Calculated properties

Q: What does HSE06 give for a (10-10)-oriented silver hexacyanocobaltate surface in P-31m (terminated by a half-occupied layer of Ag, with 2 N beneath, from the bulk band edges)?
A: The CBM depth below vacuum is 2.53 eV.

Task: estimate the HSE06 result for a random alloy of V0.25Nb1.75O5 in C2/c.
Answer: calculated E_g^SOC 3.60 eV

Q: What does r2SCAN give for a (111)-oriented AgCr2S4 surface in Fd-3m (Ag-terminated, with 3 S beneath)?
A: The workfunction is 5.73 eV.

Q: What does r2SCAN give for a neutral Y vacancy in YMn2SiN in Cmcm (Y-rich)?
A: The unrelaxed defect formation energy is 5.38 eV and the total moment difference (final − initial) is 0.1 μ_B.